First-principles data

Q: What does GGA-PBEsol give for the band of the skeletal bend at N bonded to two C and two Ru (mixed with the antisymmetric Ru-N stretch of N bonded to two C and two Ru; the 2nd highest in wavenumber of 3 such; one mode per cell) at the reacting site before the step NMe2* → NMe* + CH3* (earlier: NMe2 is adsorbed alone) on bare Ru(0001) (1.0 nm² cell) (remark: such values missed their lab check in r2SCAN+rVV10)?
A: The vibrational frequency in the harmonic approximation is 403 cm-1.

Q: What does r2SCAN+rVV10 give for the reaction N2H4 → NHNH2* + H* (dissociative adsorption) on bare Pd(111) surface (lateral cell area of 1.05 nm²) (remark: r2SCAN+rVV10's magnetism here may be an artefact)?
A: The Bader atomic charge Q(Pd) of the reacting atom in the transition-state structure is 0.17 e, the Bader atomic charge Q(N) of the reacting atom in the transition-state structure is -0.60 e and the Bader atomic charge Q(H) of the reacting atom in the transition-state structure is 0.17 e.

Q: What does HSE give for substitutional N on an O site near the amorphous Al2O3/amorphous InGaZn4O7 interface (1.0 Å from interface 1 in a-InGaZn4O7, coordinated by 1 Al, 2 Ga and 1 Zn) (remark: one site in one model; a metastable level; the glass itself may hold the carrier; includes a wider rearrangement of the stack; this method missed its lab check)?
A: The (+3/+2) charge transition level above the a-InGaZn4O7 VBM is 0.94 eV, the EC − Et (+3/+2, a-InGaZn4O7) is 1.53 eV, the (+3/+2) charge transition level above the a-Al2O3 VBM is 0.77 eV, the EC − Et (+3/+2, a-Al2O3) is 4.67 eV, the (+2/+1) charge transition level above the a-InGaZn4O7 VBM is 1.54 eV and the EC − Et (+2/+1, a-InGaZn4O7) is 0.93 eV.

Q: What does HSE give for an As vacancy near the Al2O3/In0.5Ga0.5As(001) interface with As termination (9.7 Å into the In0.5Ga0.5As from interface 1, the upper As-terminated (001) face of In0.5Ga0.5As against Al2O3, at a site bonded to 2 Ga + 2 In, Fermi level at the VBM of In0.5Ga0.5As, against grey As) (remark: one site in one model; not converged with the cell's size; not checked against measurements)?
A: The ΔHf (q = -1) is 3.53 eV.

Q: What does HSE give for zinc incorporated on the boron sublattice in c-BN (charge +1, spin 1, about C3v symmetry, nucleus: N with 3 B at 1.52 to 1.54 Å and 1 Zn at 1.83 Å, with the most spin, mean of 3 alike)?
A: The ¹⁴N HFC principal value Aii (lowest in magnitude) is -1.56 MHz, the intermediate-magnitude principal value of the ¹⁴N hyperfine tensor is -2.98 MHz, the ¹⁴N HFC tensor principal value of greatest magnitude is 22.6 MHz and the core polarisation term of the ¹⁴N isotropic HFCC is -8.97 MHz.

Q: What does HISS give for magnesium incorporated on the indium sublattice in cubic In2O3 (In site, CN = 6 (O), d_avg = 2.19 Å, M = 1 μB (q = 0), 0 μB (q = -1), metastable at q = -1) (remark: the same atoms are lower as another defect; this method missed its lab check)?
A: The charge-state transition level (0/-) referenced to the VBM is 1.26 eV and the charge-state transition level (0/-) under the CBM is 2.29 eV.

Task: estimate the harmonic transition-state theory on optB88-vdW//rev-vdW-DF2 result for AlFI2* → AlFI* + I* over the clean Al-terminated D023-ZrAl3(110) surface (remark: the same calculation in rev-vdW-DF2 missed its lab check on barriers).
Answer: log10 of the forward rate constant in s⁻¹ at 200 °C 11.4, log10 of the forward rate constant in s⁻¹ at 300 °C 11.6, log10 of the forward rate constant in s⁻¹ at 400 °C 11.7, log10 of the reverse rate constant in s⁻¹ at 300 °C, per site at unit coverages 11.6 and base-10 logarithm of the reactive sticking coefficient at 300 °C 0.0

Task: estimate the rev-vdW-DF2 result for the reaction Ni(iPr-dad)2* → Ni(iPr-dad)* + iPr-dad* on Ni/Si-terminated NiSi(111) precovered with 2.6 H per nm² (1.54 nm² cell, iPr-dad: 1,4-diisopropyl-1,4-diazabutadiene) (remark: this method missed its lab check on clean surfaces' barriers; the layer rearranges into a higher form than its reference, and a lower one may exist; DFT didn't follow the whole path; the saddle is mainly another motion than the bond's breaking).
Answer: activation energy from the adsorbed reactant 0.96 eV

Q: What does r2SCAN+rVV10 give for a free-standing (210) film of 8 cation layers cut from antipolar orthorhombic (Pbca) Hf0.5Zr0.5O2 (indexed on a 10.0 × 5.2 × 5.1 Å cell, Hf and Zr in alternate planes, with 3 H2O taken up on each face per 73 Å² cell) (remark: not checked against measurements; sensitive to the arrangement of H)?
A: The average Bader charge per cation in cation layer 1 from the higher-E_vac surface is 2.66 e, the average Bader charge per cation in cation layer 2 from the higher-E_vac surface is 2.68 e, the average Bader charge per cation in cation layer 3 from the higher-E_vac surface is 2.67 e, the average Bader charge per cation in cation layer 4 from the higher-E_vac surface is 2.67 e, the average Bader charge per cation in cation layer 5 from the higher-E_vac surface is 2.67 e and the average Bader charge per cation in cation layer 6 from the higher-E_vac surface is 2.67 e.

Task: estimate the r2SCAN+rVV10 result for the band of the bend of OH bonded to two Al and Ru (the higher in wavenumber of 2 such; one mode per cell) at the reacting site after the step Ru(chd)(CO)3 → Ru(chd)(CO)2* + CO (chd = 1,3-cyclohexadiene) on surface-hydroxylated α-Al2O3(0001) with bridge-bonded OH at an areal density of 15.3 nm⁻² (A_cell = 1.4 nm²) (remark: such values missed their lab check in r2SCAN+rVV10; the product may have lower forms).
Answer: vibrational frequency in the harmonic approximation 1107 cm-1 and harmonic vibrational frequency upon H-to-D isotopic substitution 807 cm-1

Q: What does HSE06 on r2SCAN geometries give for a Ga atom (bonded to 4 O; 3.49 Å from the defect) at an O vacancy (charge +2; the missing O was bonded to 1 In, 1 Ga and 1 Zn; nearest metals Ga at 2.2 Å, In at 2.5 Å, Zn at 2.6 Å, In at 3.1 Å and Ga at 3.5 Å) in a-In–Ga–Zn–O with cation ratio In:Ga:Zn = 3:2:1 (remark: such values missed their lab check; a learned potential made the glass)?
A: The ⁷¹Ga C_Q is -24.6 MHz.

Task: estimate the r²SCAN result for magnesium incorporated on the gallium sublattice complexed with nitrogen incorporated on the oxygen sublattice in beta-Ga2O3 [C2/m, #12] (q = 0, sites: O (3 Ga at 1.84–1.94 Å) and Ga (6 O at 1.94–2.07 Å)).
Answer: average Bader charge of 2 O atoms 2.2 Å from the defect center (lower-valued of 2 types at that distance) -1.33 e, q_Bader(O) for one atom 2.2 Å from the defect center (higher of 2 distinct values at this distance) -0.94 e, average net Bader charge of 2 oxygen atoms at a distance of 2.4 Å from the defect centre -1.35 e, average net Bader charge of 2 gallium atoms at a distance of 2.6 Å from the defect centre 1.83 e, average net Bader charge of 2 gallium atoms at a distance of 3.0 Å from the defect centre 1.89 e and q_Bader(O) for one atom 3.0 Å from the defect center -1.35 e